{"compound": "SiO2", "space_group": "P21", "system": "(100) surface, 13.0 Å film", "method": "GGA-PBEsol", "ionization potential [eV]": 6.97, "expt.": "SiO2 (amorphous): ionisation energy = 9.4 eV"}
{"compound": "Al1 Ga1 N1 P1", "space_group": "P3m1", "system": "(11-20) surface plane, 5.2-Å-thick slab", "method": "RPBE", "ionization potential [eV]": 5.27}
{"compound": "Al1 Ga1 O3", "system": "film, in (100) orientation,, thickness ≈ 12 Å, indices referred to the ordered cell, Sc substituted for the outermost Al", "method": "GGA-PBE", "ionization potential [eV]": 6.51}
{"compound": "Ga1 In1 O3", "space_group": "R-3", "system": "(0001) surface plane, 14.1-Å-thick slab", "method": "GGA-PBEsol", "ionization potential [eV]": 6.22}
{"compound": "Cl1 I1 K2", "space_group": "R-3m", "system": "(11-20) surface plane, 9.1-Å-thick slab", "method": "WC", "ionization potential [eV]": 5.07}
{"compound": "SnGeCr2Te6", "system": "sheet", "method": "GGA-PBE", "remark": "doubtful", "ionization potential [eV]": 4.86}
{"compound": "Ge1 Pb3 Se4", "system": "isolated sheet", "method": "GGA-PBE", "remark": "doubtful", "ionization potential [eV]": 4.31}
{"compound": "S1 Se1 Zn2", "space_group": "P3m1", "system": "(11-20) surface plane, 3.9-Å-thick slab", "method": "GGA-PBEsol", "ionization potential [eV]": 6.14}